AlMe3 adsorbed on GaAs(110), with one OH on each top Ga and one H on each top As, coverage 0.74 per nm², reacted: split into AlC2H7O (with OH from the surface, unbound) and CH3 (on Ga), 1 Al-C bond opened; rev-vdW-DF2//r2SCAN+rVV10 (remark: not checked against measurements; counts from the monomer, though the vapour can be largely dimers; the surface is metastable, as it has a lower form; other products may be lower); E_ads for reactive adsorption from the gas phase (negative if exothermic): -2.03 eV
pair of neutral Fe and Re atoms in vacuum, lowest state found, impact parameter b = 0, vs. E_cm; scalar-relativistic Hartree-Fock (remark: not checked against measurements); classical turning point at 300 eV: 0.849 Å; classical turning point at 1000 eV: 0.641 Å; classical turning point at 3000 eV: 0.4651 Å
the reaction HfNCl* → HfN* + Cl* on Hf/N-terminated HfN(100); rev-vdW-DF2 (remark: this method puts whole depositions too far uphill; the program warned about an electronic state); reaction energy with each species adsorbed separately: 0.38 eV
polar Pca2₁ phase of Hf0.5Zr0.5O2 with 3.12 cat.% Be and compensating vacancies on 1.56% of O sites, σ = 0, single SQS configuration, Zr16Hf15BeO63; r2SCAN+rVV10; effective coordination number of Be: 3.0; mean Be bond length: 1.564 Å; effective coordination number of Hf: 6.7; mean Hf bond length: 2.127 Å; effective coordination number of Zr: 6.6; mean Zr bond length: 2.142 Å